DFT results

PBE0+D3(BJ) run on rhombohedral Sc2MgHfO6 [R-3], P = 3 GPa finished: calculated minimum direct energy gap = 7.145 eV
AM05 run on tetragonal lanthanum copper oxyselenide [P4/nmm], -1.5% (110) biaxial strain, out-of-plane dimension fixed finished: harmonic mean of the directional hole effective masses = 0.553 m₀, energy difference ΔE with respect to the unstrained lattice = 4.579 meV atom⁻¹, ⟨σ_∥⟩ (tension positive) = -2.943 GPa; vs experiment: LaCuOSe (P4/nmm): hole mass 1.6 m_e (1.7e+21 carriers per cm³, 298 K, Mg-doped, degenerate p-type, epitaxial film, free-carrier absorption)
HSE06@PBE run on rhombohedral Zn2HfSnO6 [R3], +0.5% [11-20] uniaxial strain finished: calculated bandgap = 4.54 eV
PBEsol run on monoclinic Ga3AlN2As2 [Cm] finished: mass per unit volume = 5.314 g cm⁻³, mean distance to the closest neighbouring atom = 2.066 Å, a-axis length = 11.77 Å, b-axis length = 3.574 Å, c-axis lattice parameter = 6.251 Å, β (conventional cell) = 100.4 °